DFT results

## tetragonal Rh2Ti2Y (space group I4/mmm, No. 139)
r2SCAN results
lattice constant a: 4.230 Å
lattice constant c: 10.61 Å
density: 6.829 g/cm³
mean distance to the nearest neighbour: 2.662 Å
shortest distance between two atoms: 2.512 Å

## monoclinic SnAg2Pd3 (space group P2/m, No. 10), Pt_Pd center (next to 6 Ag, 4 Pd and 2 Sn), 1 in 12
r2SCAN results
lattice constant a: 4.725 Å
lattice constant b: 5.993 Å
lattice constant c: 7.143 Å
mean distance from the doped site to its 12 nearest neighbours: 2.863 Å
change in volume per atom: 0.128 %